Compound & Case & Theory & Remark & Result \\
\hline
(101)-oriented alpha-cristobalite SiO$_2$ with a silanol number of 4.9 OH/nm2 (all single silanols) & reaction O-AlBr2* + NH3 → O-AlBr(NH2)* + HBr (co-reactant's ligand exchange; following O-H* + AlBr3 → O-AlBr2* + HBr; the grafted Al is bonded to one O and one OH of the surface), computational cell spanning 1.63 nm^2 & HSE06-D3(BJ)//r²SCAN+rVV10 & the saddle covers only part of the step; the saddle may be that of another motion & theoretical energy gap of the thin slab including surface states at the reaction's saddle point 5.38 eV \\
H-terminated Si(111) (one H per surface Si atom) & etch step (*Si)SiH2F + H(g) → *Si• + SiH3F(g) (H• breaking the last Si-Si back bond), lateral cell size: 1.15 nm² & HSE06-D3(BJ)//r²SCAN+rVV10 & its k-points omit Γ, so the gap may be too wide & theoretical energy gap E$_g$ of the thin slab with its surface states prior to the reaction 1.85 eV; slab valence band maximum (VBM) including surface states, relative to vacuum, before reaction -5.43 eV; lowest unoccupied level of the slab relative to the vacuum level before reaction -3.57 eV; theoretical gap between the highest occupied and lowest unoccupied levels of the thin slab, surface states included, after the step and loss of any gaseous product 1.50 eV; E$_{HOMO}$ − E$_{vac}$ of the slab (after the step, any gaseous product desorbed) -5.30 eV; E$_{LUMO}$ − E$_{vac}$ of the slab (after the step, any gaseous product desorbed) -3.80 eV \\
F-terminated Ge(111) (one F per surface Ge atom) & etch step (*Ge)3GeF + H(g) → (*Ge)2GeHF + *Ge• (H• breaking the Ge-Ge back bond), lateral cell size: 1.25 nm² & HSE06-D3(BJ)//r²SCAN+rVV10 & its electronic state is in doubt; its k-points omit Γ, so the gap may be too wide & theoretical electronic gap of the thin slab model with surface-bound products, counting surface states 0.52 eV \\